r²SCAN gives tetragonal Gd-Mg-Pd compound GdMg4Pd5 [P4/m, No. 83] a total magnetic moment per atom of 0.00 Bohr magnetons per atom.
PBE+U gives monoclinic Li2MnFeO4 (lithium manganese iron oxide) [C2/c, No. 15] a total magnetic moment per atom of 0.00 Bohr magnetons per atom.
r²SCAN+rVV10 gives rhombohedral RaThF6 (radium thorium fluoride) [R-3, No. 148] a total magnetic moment per atom of 0.00 Bohr magnetons per atom.
r²SCAN+U gives FeMoF6 [P4/m] a total magnetic moment per atom of 0.00 Bohr magnetons per atom.
r²SCAN predicts that orthorhombic LiCaN (lithium calcium nitride) [Cmcm, No. 63] has a total magnetic moment per atom of 0.00 Bohr magnetons per atom.
GGA-PBE gives Ca2Sc3Ge2Si3 [Cmcm] a total magnetic moment per atom of 0.00 Bohr magnetons per atom.
r²SCAN predicts that tetragonal TcMn2P2 (technetium manganese phosphide) [P4_2/nmc, No. 137] has a total magnetic moment per atom of 1.07 Bohr magnetons per atom.
r²SCAN+U predicts that tetragonal BeCoO2 (beryllium cobalt oxide) [P4_12_12, No. 92] has a total magnetic moment per atom of 0.00 Bohr magnetons per atom.
r²SCAN predicts that Ti2O(PO4)2 [I4/mmm] has a total magnetic moment per atom of 0.00 Bohr magnetons per atom.
r²SCAN predicts that monoclinic LiTlAlF5 (lithium thallium aluminum fluoride) [Pc, No. 7] has a total magnetic moment per atom of 0.00 Bohr magnetons per atom.
r²SCAN predicts that rhombohedral Sc3Ni6SiB2 [R-3m, No. 166] has a total magnetic moment per atom of 0.00 Bohr magnetons per atom.
r²SCAN+U gives tetragonal NiPoF6 [I4/m, No. 87] a total magnetic moment per atom of 0.00 Bohr magnetons per atom.
r²SCAN gives monoclinic LuAcWO6 (lutetium actinium tungsten oxide) [P2_1/m, No. 11] a total magnetic moment per atom of 0.00 Bohr magnetons per atom.
r²SCAN+rVV10 predicts that cubic caesium tin bromide [Pm-3m, No. 221] has a total magnetic moment per atom of 0.00 Bohr magnetons per atom.
r²SCAN predicts that monoclinic FeAsTe [P2_1/c, No. 14] has a total magnetic moment per atom of 0.00 Bohr magnetons per atom.
r²SCAN+rVV10 gives monoclinic Rb2Mo3AuAs3 (rubidium molybdenum gold arsenide) [P2_1/m, No. 11] a total magnetic moment per atom of 0.00 Bohr magnetons per atom.
r²SCAN predicts that cubic MnNiRuSb (manganese nickel ruthenium antimonide) [F-43m, No. 216] has a total magnetic moment per atom of 1.30 Bohr magnetons per atom.
GGA-PBE gives tetragonal Y-Mg-Cu compound Y2MgCu2 [P4/mbm, No. 127] a total magnetic moment per atom of 0.00 Bohr magnetons per atom.
r²SCAN predicts that orthorhombic dirubidium peroxide [Cmce, No. 64] has a total magnetic moment per atom of 0.00 Bohr magnetons per atom.
r²SCAN+U gives triclinic Al5CrO8(OH)2 [P1, No. 1] a total magnetic moment per atom of 0.00 Bohr magnetons per atom.
r²SCAN+U gives orthorhombic cobalt(IV) fluoride [Cccm, No. 66] a total magnetic moment per atom of 0.00 Bohr magnetons per atom.
r²SCAN predicts that monoclinic Zr-Ni-Zn compound Zr2Ni6Zn [C2/m, No. 12] has a total magnetic moment per atom of 0.00 Bohr magnetons per atom.
r²SCAN predicts that Li5YO4 [Pmmn] has a total magnetic moment per atom of 0.00 Bohr magnetons per atom.
GGA-PBE gives Pt4Sn [Cmmm] a total magnetic moment per atom of 0.00 Bohr magnetons per atom.
GGA-PBE predicts that rhombohedral Lu-Ni compound Lu2Ni7 [R-3m, No. 166] has a total magnetic moment per atom of 0.16 Bohr magnetons per atom.
HSE gives tetragonal Tl2SrSnTe4 (thallium strontium tin telluride) [I-42m, No. 121] a total magnetic moment per atom of 0.00 Bohr magnetons per atom.
r²SCAN gives orthorhombic Fe2IrTcO8 (iron iridium technetium oxide) [Imm2, No. 44] a total magnetic moment per atom of 0.00 Bohr magnetons per atom.
GGA-PBE gives tetragonal Gd-In-Bi compound GdInBi [P4/nmm, No. 129] a total magnetic moment per atom of 0.00 Bohr magnetons per atom.
r²SCAN gives monoclinic Gd-Pa-Pt compound GdPaPt2 [P2_1/m, No. 11] a total magnetic moment per atom of 0.00 Bohr magnetons per atom.
r²SCAN gives hexagonal Cs2Zn3N2S [P-62m, No. 189] a total magnetic moment per atom of 0.00 Bohr magnetons per atom.
GGA-PBE gives orthorhombic aluminium tetraoxycarbide [Cmc2_1, No. 36] a total magnetic moment per atom of 0.00 Bohr magnetons per atom.
r²SCAN gives Zr5Nb3Cd3Al3 [Pmm2] a total magnetic moment per atom of 0.00 Bohr magnetons per atom.